- Cd5S2Te3(100) slab in Imm2, 4.4 Å film: r2SCAN surface energy per unit area 0.3 J m⁻²
- TiAl3, (111) film, about 9 Å thick, with Pt for the outermost Al: LDA electron work function 4.7 eV